First-principles data

crystal; symmetry; system; functional; result; experimental value
PtPdSe4; P2/m; on the lattice of PtPdTe4; PBE; mean density of states in a window of roughly ±0.2 eV centred on EF 0.352 states/eV per atom; -
GaP (gallium monophosphide); R-3m; -2.4% equibiaxial strain in (10-10); GW (G0W0@PBEsol); theoretical bandgap energy 1.25 eV; unstrained GaP (phase not stated): band gap = 2.24 eV (indirect, approximate)
alpha-cristobalite SiO2; P41212; +1.5% biaxial strain in the (001) plane; r²SCAN; static dielectric constant ε0 3.9; unstrained SiO2 (cristobalite, P41212): static permittivity = 3.81 (ceramic, microwave frequency)
ordered W0.5Mo0.5Te2; -; two-dimensional (2D) nanosheet; revPBE; conduction band minimum below the vacuum level 3.68 eV; -